Crystal; Symmetry; Case; Method; Remark; Substitution energy [eV]
ordered VW0.5Mo0.5Si4; #10; Nb_V (site 2 of 2), 1 in 4; r²SCAN; -; 0.07
Ca3Al2Si2; #12; In_Al, 1 in 10; HSE06; -; 0.17
ordered Sn0.6Ge0.4Se2; #164; In_Sn (site 2 of 2), 1 in 9; MACE-MPA-0 (machine-learned potential); doubtful: it includes the strain energy of another functional's geometry; 0.40
VCo3; Pm-3m; Pt substituting for Co, 1 in 24; GAM; -; -0.46
bismuth germanate (Bi4Ge3O12); #220; Ag_Ge, 1 in 6; SevenNet-l3i5 (machine-learned potential); -; 6.65
WAl4; #8; Ge_Al (site 2 of 7), 1 in 24; r²SCAN; -; 0.50
Hf4Zr3C2N5; #8; S_C (next to 3 Hf and 3 Zr), 1 in 6; PBEsol; -; -0.17
ZrNiZn3; #2; Cd_Zn (6-fold site), 1 in 18; PBEsol; -; 0.43
fergusonite gadolinium tantalate; #15; Li_Ta, 1 in 4; r²SCAN; -; 12.47
CsB3H3; Fm-3m; C substituting for B, 1 in 24; rSCAN; doubtful: it includes the strain energy of another functional's geometry; 2.89
fergusonite yttrium niobate; #15; Ag_Y, 1 in 8; HSE06; -; 12.77
Pt7Cu; #225; Sb_Cu, 1 in 4; HSE06; doubtful; -0.70